- tungsten sulfoselenide (WSeS) (R3m, No. 160): PBE cell volume per atom 22.7 Å^3/atom
- ThFeAl (I41md): r2SCAN density ρ 7.92 g/cc, cohesive energy 4.78 eV atom⁻¹, electronic density of states at the Fermi level N(EF) 0.724 per eV per atom
- ZrMnKF7 (Cmcm, No. 63): PBE density ρ 3.43 g/cc, E_compound − E_competing phases -2 meV/atom, cohesive energy 5.09 eV atom⁻¹
- sodium zinc phosphate (NaZnPO4) (Cmcm, No. 63): r2SCAN magnetic moment per atom 0.00 μ_B/atom
- MoMn2ZnO6 (R3, No. 146): r2SCAN+U density ρ 5.43 g/cc
- Ag2Tl4Se3 (C2/m, No. 12): r2SCAN density ρ 8.44 g/cc, E_compound − E_competing phases 17 meV/atom, cohesive energy 2.75 eV atom⁻¹
- Na2CdS2 (P-4m2): r2SCAN formation energy -1.05 eV atom⁻¹
- PbAuBa (P-6m2, No. 187): r2SCAN bulk modulus B 40 GPa
- LiAlC2N4 (Pmma, No. 51): r2SCAN density ρ 2.41 g/cc, E_compound − E_competing phases 73 meV/atom, cohesive energy 5.52 eV atom⁻¹
- IrCsSe2 (R-3m, No. 166): r2SCAN+rVV10 formation energy -0.74 eV atom⁻¹
- CrFe3Li4O8 (C2/m, No. 12): r2SCAN+U+V (U and V by linear response) r2SCAN+U+V max. site moment 4.03 μ_B
- W2ScNaO8 (C2/c, No. 15): HSE06 theoretical energy gap 4.73 eV
- CsCl-type NiMn: r2SCAN largest local moment 3.78 μ_B, magnetic polarization J 2.25 T, absolute spin polarisation at the Fermi level 40 %, FM stabilisation energy against the most favourable competing order 126 meV per magnetic atom
- La2TeI4 (P2_1/m, No. 11): HSE06 theoretical energy gap 2.11 eV
- Ir3CoFe4 (P4/mmm, No. 123): PBE formation energy -0.02 eV atom⁻¹
- CoTcO3 (P1): r2SCAN E_AFM − EFM at the same geometry -190.1 meV per magnetic atom, change in E_AFM − EFM per 1% volume expansion 7.96 meV per magnetic atom, volume expansion with ferromagnetically aligned spins relative to antiferromagnetically aligned spins 2.20 %, moment magnitude with parallel spin alignment relative to that with antiparallel alignment 1.08